DFT results

[r²SCAN ΔSCF on r²SCAN+rVV10 geometries] bare GaAs(110), O atom (bonded to H and O) of intact adsorbed H2O2, coverage 0.74 per nm² (remark: its lab check passed, but had no case like this; at best metastable, as a reacted form is lower; less sure, as electrons probably drifted into a level that the hole pulls down): O 1s binding energy (referenced to the vacuum level of the adsorbate-free surface, calibrated to one measured line) = 537.73 eV
[r²SCAN with HSE06 band edges] ordered AlSb₀.₁₂₅As₀.₈₇₅ (space group F4̄3m, no. 216), interstitial Ti atom, ordered alloy, elemental reference states for all atomic chemical potentials (remark: a lower state may be missing; not checked against measurements): formation energy for E_F in the middle of the band gap = 1.01 eV, preferred defect charge q with the electron chemical potential at mid-gap = 1 e
[harmonic transition-state theory on r²SCAN+rVV10//rev-vdW-DF2] the reaction SiH2* → SiH* + H* on Si/Ti-terminated Ti5Si3(0001) (remark: the same calculation in rev-vdW-DF2 missed its lab check on barriers; run without spin, with rev-vdW-DF2's change with spin added; the program warned about an electronic state; the barrier may be too low, as DFT didn't follow the whole path): log10 k_fwd (s⁻¹) at 200 °C = 10.1, log10 k_fwd (s⁻¹) at 300 °C = 10.7, log10 k_fwd (s⁻¹) at 400 °C = 11.1, log10 of the reverse reaction rate per site in s⁻¹ at unit coverages and 300 °C = 2.6
[LAK on r²SCAN geometries] amorphous In-Ga-Zn oxide (In:Ga:Zn = 2:1:1), In atom (bonded to 6 O; 3.60 Å from the defect) at an O vacancy holding one H (charge +1; as H on metal; the missing O was bonded to 1 In, 2 Ga and 1 Zn; nearest metals Ga at 1.8 Å, Zn at 1.8 Å, In at 2.2 Å, Ga at 2.9 Å and In at 3.7 Å) (remark: such values missed their lab check, which had only other elements; a learned potential made the glass): ¹¹⁵In NQCC (C_Q) = -151 MHz